First-principles data

Ni [No. 225], [010]-oriented step edge on the (100) face, no reconstruction, monolayer-high, from the (501) vicinal surface with 8.7 Å wide terraces by RPBE on rescaled PBEsol geometries (remark: the same calculation in r2SCAN+rVV10 missed its lab check) -> step formation energy per period 315 meV, step formation energy per length 88.5 meV/Å
WSi₂, [11̄1]-oriented step edge on the (110) face, C11b structure, unreconstructed single-layer step on the vicinal (4 3 1̄) surface, 13.7 Å terraces, second-lowest-energy edge termination (PBEsol, midway chemical potentials), least-coordinated atom Si with 5 neighbours, 1 excess Si atom per period relative to bulk plus terraces by LDA on rescaled PBEsol geometries (remark: the same calculation in r2SCAN+rVV10 missed its lab check) -> step formation energy per period (chemical potentials midway between the pure elements' limits) 531 meV, step formation energy per length (chemical potentials midway between the pure elements' limits) 117.8 meV/Å, step formation energy per period (W-rich, at pure W's chemical potential) 855 meV, step formation energy per period (Si-rich, at pure Si's chemical potential) 206 meV
W [No. 229], [010]-oriented step edge on the (100) face, no reconstruction, monolayer-high, from the (701) vicinal surface with 11.1 Å wide terraces by LDA on rescaled PBEsol geometries (remark: the same calculation in r2SCAN+rVV10 missed its lab check; not converged with the slab's thickness or the k-mesh; the unreconstructed terrace may be unstable against steps) -> step formation energy per period -36 meV, step formation energy per length -11.5 meV/Å